DFT results

Compound	Case	Theory	Remark	Result
cubic diamond (C)	substitutional vanadium impurity, charge 0, spin 1/2, about D2d symmetry, nucleus: C with 4 C at 1.51 to 1.56 Å, 2.56 Å from the atom with the most spin, mean of 4 alike	PBEsol on HSE06 geometries	not a gapped ground state in this method	isotropic ¹³C hyperfine coupling a 6.93 MHz; axial ¹³C hyperfine coupling b (A∥ = a + 2b) 1.08 MHz; net spin on the atom (in its Voronoi cell) 0.004 electrons
4H-SiC	Sc$_{\mathrm{Si}}$ center, 4H polytype, charge 0, spin 1/2, on the quasi-cubic site of Si, about Cs symmetry, nucleus: C with 4 Si at 1.90 to 1.93 Å, 3.18 Å from the atom with the most spin	r²SCAN on HSE06 geometries	in a test radical the isotropic part was over 25% off the all-electron value	isotropic ¹³C hyperfine coupling a 4.39 MHz; axial ¹³C hyperfine coupling b (A∥ = a + 2b) 3.68 MHz